crystal & symmetry & system & method & remark & result \\
\hline
Sr4La2AlInO2 & I4/mmm & - & HISS & without LO-TO splitting & highest optical phonon frequency at Γ 350 cm⁻¹ \\
tetragonal InZn$_{2}$YMg & No. 119 & - & AM05 & without LO-TO splitting & highest optical phonon frequency at Γ 286 cm⁻¹ \\
NaAlS2 & P-3m1 & - & TASK & doubtful & hole conductivity effective mass (directional harmonic mean) 0.984 m0 \\
trigonal AlGaAsSb & No. 156 & - & DFT-r2SCAN & - & CBM effective mass 0.15 m0 \\
rhombohedral AlInSc$_{2}$N$_{4}$ & No. 166 & - & PET-OMat-S+D3(BJ) (machine-learned potential) & - & compression modulus 203 GPa \\
rhombohedral MgTe & No. 166 & - & r2SCAN+D3(BJ) & - & softest optical mode frequency at q = 0 (negative if unstable) 63.04 cm⁻¹; direction-averaged lattice contribution to the thermal conductivity at 300 K 7.357 W/m-K; κ$_{lat}$ ⊥ c at 300 K 10.25 W/m-K; phonon thermal conductivity along the c-axis at 300 K 1.573 W/m-K; average lattice thermal conductivity of the isotopically pure crystal at 300 K 7.582 W/m-K \\
hexagonal NiPtV & No. 187 & - & DFT-r2SCAN & - & volume 12.9 Å^3/atom \\
cubic PtSe$_{2}$ & No. 227 & lattice parameters set to PtS$_{2}$ values & DFT-PBEsol & - & theoretical minimum direct band gap 0.421 eV \\
tetragonal InNbZr & No. 107 & - & DFT-r2SCAN & - & E$_{f}$ -0.11 eV per atom \\
rhombohedral VBiSrBaO$_{6}$ & No. 146 & - & PET-OMat-S (machine-learned potential) & - & volume 15.3 Å^3/atom \\
orthorhombic Hg$_{3}$MgS$_{3}$Te & No. 31 & - & DFT-PBEsol & - & compression modulus 53 GPa \\
hexagonal Pt$_{3}$Ta$_{4}$ & No. 191 & - & EAM (force field) & without LO-TO splitting & highest optical phonon frequency at Γ 209 cm⁻¹ \\